Crystal & Symmetry & System & Functional & Remark & Result \\
\hline
ThIrAl & P31m & Ru$_{Ir}$ (next to 3 Al and 6 Th), 1 in 9 & hybrid DFT (HSE06) & - & DOS within ~0.4 eV of E$_{F}$ 0.480 states/eV per atom \\
Na10CuAgAs4 & P2/m & - & PET-OMat-S (machine-learned potential) & - & transverse elastic wave velocity in the polycrystal 1.977 km s⁻¹; Debye temperature derived from elastic moduli 228.5 K \\
Pd$_{2}$B(001) slab & Pnnm & 7.8 Å film & DFT-PBEsol & - & DOS within ~0.2 eV of E$_{F}$ 0.419 states/eV per atom \\
La$_{2}$RuSi & R3m & - & rev-vdW-DF2 & doubtful: the average over energy may be far from the value at the Fermi level itself, and can even change the other way & DOS within ~0.4 eV of E$_{F}$ 1.032 states/eV per atom \\